{"formula": "Y3Ag2Si4", "sg": "C2/m", "xc": "r2SCAN+SOC", "density of states within about 0.4 eV of the Fermi energy [states/eV per atom]": 0.343}